DFT results

methylated amorphous SiO2 (a model of SiOCH), with 2.8 Si-CH3 and 1.4 OH per nm², reaction O-H* + AlHMe2 → O-AlHMe* + CH4 (AlHMe2 = hydridodimethylaluminium), 1.45 nm² cell, gas at 10 Pa
functional: transition-state theory on ωB97M-V//r2SCAN+rVV10
remark: r2SCAN+rVV10 missed its lab check on sticking probabilities; one patch of a glass that a learned potential made; the slab may have a lower form; with estimated vibrations
base-10 logarithm of the unimolecular rate constant from the adsorbed state in s⁻¹ at 250 °C: 7.2

amorphous Si3N4 with 4.3 NH2 and 4.3 NH per nm², reaction [C6H4N3]* + Hf(NMe2)4 → NMe2* + [C6H4N3]Hf(NMe2)3 (Hf(NMe2)4 = tetrakis(dimethylamido)hafnium) at a full inhibitor layer of benzotriazole (bound by benzotriazole + NH2* → C6H4N3* + NH3; 3.4 per nm²), less one molecule per cell,, 1.16 nm² cell, gas at 10 Pa
functional: transition-state theory on HSE06-D3(BJ)//r2SCAN+rVV10
remark: not checked against measurements; from a constrained structure, not a true saddle; its edge-sharing tetrahedra may be unusually reactive; one patch of a glass that a learned potential made; the slab has a lower form; the top may be a constrained point on the way into the layer; with estimated vibrations
base-10 logarithm of the unimolecular rate constant from the adsorbed state in s⁻¹ at 250 °C: -10.2